Calculated properties

With r2SCAN+rVV10, we obtain for Sc2Pt2Ni2ZnIn in P-4m2 a N(E) within ~0.4 eV of E_F of 0.566 states/eV per atom.